Computed values

With r²SCAN, we obtain for Ag6 Ba1 Sb2 (space group P4/mmm) a states at the Fermi level per eV per atom of its element (Ba 5d) of 0.21, a states at the Fermi level per eV per atom of its element (Ag 4d) of 0.040, a states at the Fermi level per eV per atom of its element (Sb 5s) of 0.025 and a states at the Fermi level per eV per atom of its element (Sb 5p) of 0.44.